Calculations on a two-dimensional crystal of WTaTe4 (strained -1.5% along both in-plane axes) with GGA-PBE yield a work function Φ of 4.70 eV.

Calculations on a two-dimensional crystal of ordered CdTe0.5Se0.5 with GGA-PBE yield a work function Φ of 4.71 eV.

Calculations on a sheet of V2NiS5 with GGA-PBEsol yield a work function Φ of 5.74 eV.

Calculations on a sheet of VTe2 with GGA-PBEsol yield a work function Φ of 4.61 eV.

Calculations on a sheet of NbO2 with PBE+U yield a work function Φ of 7.04 eV.

With PBEsol+SOC, we obtain for a two-dimensional crystal of NbTe2 (strained +1.2% along both in-plane axes) a work function Φ of 5.09 eV.

Calculations on a two-dimensional crystal of CuCoSeTe (at the lattice parameters of FeCoSeTe) with GGA-PBE (remark: doubtful) yield a work function Φ of 4.63 eV.

With DFT-LDA, we obtain for a two-dimensional crystal of WSe2 a work function Φ of 4.93 eV.

With GGA-PBEsol, we obtain for a two-dimensional crystal of WVSSe3 (remark: doubtful) a work function Φ of 5.33 eV.

With DFT-LDA, we obtain for a sheet of ZrSnSe3Te (remark: doubtful) a work function Φ of 5.62 eV.

With GGA-PBE, we obtain for a two-dimensional crystal of NbMoSe2Te2 (strained -1.5% along both in-plane axes) (remark: doubtful) a work function Φ of 4.97 eV.

With DFT-LDA, we obtain for a two-dimensional crystal of NbSSe (remark: doubtful) a work function Φ of 6.06 eV.